Simulation summary

| Crystal | Symmetry | System | Theory | Remark | Result |
|---|---|---|---|---|---|
| Ge-I | - | substitutional nitrogen atom paired with a substitutional silicon atom (NGe–SiGe), at the measured lattice, charge 0, Cs symmetry, local vibrational mode: the 2nd highest of 5 | DFT-r2SCAN | - | kinetic energy distribution (KED) fraction for the N atom in the defect 0.85; kinetic energy distribution (KED) fraction for the Si atom in the defect 0.09; kinetic energy fraction of the mode localized on a Ge neighbor at 2.00 Å from the defect N 0.03; kinetic energy fraction of the mode localized on a Ge neighbor at 2.01 Å from the defect N 0.02; angular deviation from ⟨110⟩ of the motion of the nitrogen atom in the defect 0 ° |
| amorphous InGaZnO4 of low density (5.53 g/cm³) | - | O atom (neighbours Zn at 1.98 Å (which has 4 O), In at 2.11 Å (6 O), In at 2.13 Å (6 O), Zn at 2.19 Å (5 O)), defect-free, quenched sample 1, 1 eV broadening, energy scale calibrated to ZnO's measured peak | r²SCAN with half a core hole | not checked against measurements; a learned potential made the glass | cross section at the 1st of 3 maxima in the O K-edge NEXAFS spectrum 0.77 Mb; σ_abs at O K-edge peak 2 of 3 0.74 Mb; O K-edge absorption cross section at the 3rd of 3 peaks 1.29 Mb |
| single gas-phase pair of neutral Ne and Cr atoms | - | lowest electronic state found, the interaction energy over the bare nuclei's repulsion | scalar-relativistic r²SCAN | not checked against measurements | screening function at an interatomic distance of 0.9 Å 0.0186; screening function at an interatomic distance of 1 Å 0.0138; screening function at an interatomic distance of 1.1 Å 0.00969; screening function at an interatomic distance of 1.2 Å 0.00671; screening function at an interatomic distance of 1.3 Å 0.00462; screening function at an interatomic distance of 1.4 Å 0.00321 |
| In3AlAs4 | P-43m | Fe on Al's site, an ordered alloy | r²SCAN+rVV10 | - | nearest-neighbour distance d_NN of Fe (neighbour: As), charge 0 2.42 Å; displacement of Fe from the lattice site in charge state 0 0.01 Å; nearest-neighbour distance d_NN of Fe (neighbour: As), charge -1 2.43 Å; displacement of Fe from the lattice site in charge state -1 0.00 Å |
| baddeleyite-type HfO2 | - | phosphorus at the hafnium position (PHf), net spin 1 μB at charge 0 and 0 μB at charge -1 | DFT-r2SCAN | one charge is never the lowest (negative U); the host also self-traps holes; such values missed their lab check | emission bandwidth at 0 K for hole capture by a center of charge -1 0.53 eV |
| aqueous Si-O scission with H3PO4 as the etching species (SiF3-OSi(OSiH3)3 cluster for SiO2) | - | 3 further explicit waters, etchant at 1 mol/L, associative path | ωB97M-V/SMD//B3LYP-D4 | this method missed its lab check; the change with temperature is unreliable | maximum Gibbs energy rise from the reactants or any minimum to a later transition state at 80 °C 59.1 kJ/mol; log10 of the pseudo-first-order Eyring rate constant per bond in s⁻¹ at 80 °C and 1 mol/L etchant 4.1; maximum Gibbs energy rise from the reactants or any minimum to a later transition state at 160 °C 77.0 kJ/mol; log10 of the pseudo-first-order Eyring rate constant per bond in s⁻¹ at 160 °C and 1 mol/L etchant 3.7 |
| Be on Sn's site in free-standing monolayer 1T-SnS2 | - | - | r²SCAN+rVV10 | - | stable charge state at midgap Fermi level 0.00 e |
| α-Al2O3 | R-3c, #167 | carbon at the oxygen position (CO), in its lowest form at each charge | DFT-HSE06 | not checked against measurements | defect relaxation volume in charge state -1 at E_F = E_VBM 7.0 Å3; relaxation volume of the defect with charge -1, electron chemical potential at the CBM -1.3 Å3 |
| o-phase Hf0.5Zr0.5O2(100) on an amorphous SiO2 layer | - | Si atom (bonded to 4 O at 1.59 to 1.63 Å; 2.9 Å from the defect's centre; 1.6 Å into the amorphous SiO2 from the interface) at an O vacancy (charge +2; 0.7 Å into the amorphous SiO2 from the interface) in a stack | DFT-HSE06 | one small model of the interface; the alloy is an ordered stand-in; atoms move off their sites | ground-state intrinsic atomic orbital (IAO) charge on the silicon atom 1.80 e |
| In-Ga-Zn oxide (amorphous, 10:1:1 metal atomic ratio) | - | O atom (bonded to 4 In; 2.80 Å from the defect) at an O vacancy holding two H (charge +2; as one H on metal and a hydroxyl; the missing O was bonded to 2 In, 1 Ga and 1 Zn; nearest metals In at 2.1 Å, Zn at 2.2 Å, In at 2.2 Å, Ga at 2.4 Å and Ga at 3.7 Å) | DFT-r2SCAN | not checked against measurements; a learned potential made the glass; without the cell's charged background, about 0.2 eV higher per unit of positive charge; with the core hole its sign may differ | initial-state O 1s core-level binding energy shift relative to the O average in the defect-free film 0.63 eV; defect-induced initial-state shift in the O 1s binding energy of the same atom 0.15 eV |
| Mg-substituted polar orthorhombic HfO2 with Mg on 3.12% of cation sites and 1.56% of the O sites vacant to compensate it | - | (111) film at +2% biaxial strain, one quasi-random Hf31MgO63 cell, single domain, axis 1 the long one and 3 along the polarization as counted from fluorite | r²SCAN+rVV10 | not checked against measurements | stiffness tensor element c11 301 GPa; stiffness tensor element c22 383 GPa; stiffness tensor element c33 388 GPa; stiffness tensor element c23 116 GPa; stiffness tensor element c13 79 GPa; stiffness tensor element c12 106 GPa |
| amorphous oxide of In and Ga in the atomic ratio 3:1 | - | O atom (neighbours In at 2.14 Å (which has 6 O), In at 2.20 Å (5 O), In at 2.23 Å (5 O), In at 2.31 Å (5 O)), defect-free, quenched sample 3, 1 eV broadening, energy scale calibrated to ZnO's measured peak | r²SCAN with a full core hole | not checked against measurements; a learned potential made the glass | cross section at the 1st of 4 maxima in the O K-edge NEXAFS spectrum 1.23 Mb; σ_abs at O K-edge peak 2 of 4 0.77 Mb; O K-edge absorption cross section at the 3rd of 4 peaks 0.55 Mb; maximum cross-section of the 4th of 4 peaks in the O K-edge absorption spectrum 0.32 Mb |